monoclinic Hg7SeTe6 in #8 by r²SCAN → cell length a 7.989 Å, lattice constant b 4.612 Å, unit-cell parameter c 26.45 Å
trigonal HfPt4Se10 in #164 by r2SCAN+D3(BJ) → cell length a 3.727 Å, unit-cell parameter c 27.39 Å
monoclinic NbPtS3Te in #6 by r2SCAN+D3(BJ) → cell length a 5.772 Å, lattice constant b 3.521 Å, unit-cell parameter c 6.040 Å, mass per unit volume 6.932 g cm⁻³, average nearest-neighbor distance 2.448 Å, mean interatomic distance between tellurium and its 4 nearest neighbouring atoms 2.864 Å
monoclinic Cu2CdGeS3Se in #8 by r²SCAN → cell length a 7.871 Å, lattice constant b 7.862 Å, unit-cell parameter c 6.582 Å
rhombohedral Ti4VAl2C3 in #160 by r²SCAN → cell length a 3.031 Å, unit-cell parameter c 47.99 Å
R-niobia in #12 by HSE06 → cell length a 12.83 Å, lattice constant b 3.814 Å, unit-cell parameter c 3.977 Å
bridgmanite (magnesium metasilicate) in #62, lead incorporated on the magnesium sublattice (PbMg), substitution level 1/8 by HSE06 → cell length a 4.972 Å, lattice constant b 6.981 Å, unit-cell parameter c 4.865 Å, average nearest-neighbor distance at the 8-coordinate dopant site 2.426 Å, relative change in volume per atom 4.446 %
tetragonal YMnPt6 in #123, iron incorporated on the platinum sublattice (FePt) (next to 8 Pt and 4 Y), substitution level 1/24 by r²SCAN → cell length a 4.017 Å, unit-cell parameter c 7.974 Å, average nearest-neighbor distance at the 12-coordinate dopant site 2.868 Å, relative change in volume per atom -0.170 %
monoclinic Ga7PAs2Sb4 in #8, silicon incorporated on the arsenic sublattice (SiAs) (site 2 of 2), substitution level 1/6 by r²SCAN → cell length a 7.212 Å, lattice constant b 4.153 Å, unit-cell parameter c 24.13 Å, average nearest-neighbor distance at the 4-coordinate dopant site 2.420 Å, relative change in volume per atom -0.571 %
orthorhombic CrAu5 in #65, cobalt incorporated on the chromium sublattice (CoCr), substitution level 1/4 by r²SCAN → cell length a 4.121 Å, lattice constant b 12.25 Å, unit-cell parameter c 4.062 Å, average nearest-neighbor distance at the 12-coordinate dopant site 2.859 Å, relative change in volume per atom -0.641 %
orthorhombic Li4CuNBr2 in #71 by r²SCAN → cell length a 3.675 Å, lattice constant b 6.278 Å, unit-cell parameter c 11.93 Å, mass per unit volume 3.198 g cm⁻³, average nearest-neighbor distance 2.114 Å, minimum distance between any two atoms 1.838 Å
tetragonal Mn2RuZnN in #123 by PBEsol → cell length a 3.764 Å, unit-cell parameter c 3.994 Å
triclinic Al2PAs in #1, silicon incorporated on the arsenic sublattice (SiAs) (site 4 of 4), substitution level 1/8 by r²SCAN → cell length a 3.919 Å, lattice constant b 6.800 Å, unit-cell parameter c 13.59 Å, average nearest-neighbor distance at the 4-coordinate dopant site 2.437 Å, relative change in volume per atom 0.098 %
L12 TaRh3 in #221, titanium incorporated on the rhodium sublattice (TiRh), substitution level 1/24 by r²SCAN → cell length a 3.874 Å, average nearest-neighbor distance at the 12-coordinate dopant site 2.753 Å, relative change in volume per atom 0.771 %
monoclinic CdZn4S2Te3 in #8 by HSE06 → cell length a 13.88 Å, lattice constant b 4.215 Å, unit-cell parameter c 10.25 Å, mass per unit volume 5.205 g cm⁻³, average nearest-neighbor distance 2.462 Å, angle β between the conventional lattice vectors a and c 119.2 °
B20 PtAl in #198, chromium incorporated on the platinum sublattice (CrPt), substitution level 1/32 by r²SCAN → cell length a 4.883 Å, average nearest-neighbor distance at the 7-coordinate dopant site 2.697 Å, relative change in volume per atom 0.232 %
tetragonal Ga2Al in #123, indium incorporated on the gallium sublattice (InGa), substitution level 1/36 by r²SCAN → cell length a 2.895 Å, unit-cell parameter c 6.381 Å, average nearest-neighbor distance at the 9-coordinate dopant site 2.937 Å, relative change in volume per atom 0.799 %
tetragonal Sc2HfZr4Ti in #123 by r²SCAN → cell length a 4.506 Å, unit-cell parameter c 8.876 Å
monoclinic Ca6Al2O in #12, sulfur incorporated on the oxygen sublattice (SO), substitution level 1/4 by r²SCAN → cell length a 12.06 Å, lattice constant b 7.168 Å, unit-cell parameter c 7.246 Å, average nearest-neighbor distance at the 6-coordinate dopant site 2.663 Å, relative change in volume per atom 4.154 %
β-gallium(II) selenide, silver incorporated on the selenium sublattice (AgSe), substitution level 1/16 by r2SCAN+D3(BJ) → cell length a 3.751 Å, unit-cell parameter c 15.85 Å, average nearest-neighbor distance at the 3-coordinate dopant site 2.591 Å, relative change in volume per atom -1.799 %
SiO2 in C2 by PBEsol → cell length a 7.622 Å, lattice constant b 11.99 Å, unit-cell parameter c 4.930 Å, angle β between the conventional lattice vectors a and c 113.8 °
CaP2 in P21/m by r²SCAN → cell length a 4.299 Å, lattice constant b 3.489 Å, mass per unit volume 2.768 g cm⁻³, average nearest-neighbor distance 2.495 Å, mean interatomic distance between phosphorus and its 2 nearest neighbouring atoms 2.268 Å
monoclinic Cu2CdSnS3Se in #8 by r²SCAN → cell length a 7.984 Å, lattice constant b 7.990 Å, unit-cell parameter c 6.788 Å
orthorhombic LaScCu4 in #65, iron incorporated on the copper sublattice (FeCu), substitution level 1/16 by r²SCAN → cell length a 4.250 Å, lattice constant b 7.375 Å, unit-cell parameter c 6.914 Å, average nearest-neighbor distance at the 7-coordinate dopant site 2.649 Å, relative change in volume per atom 0.423 %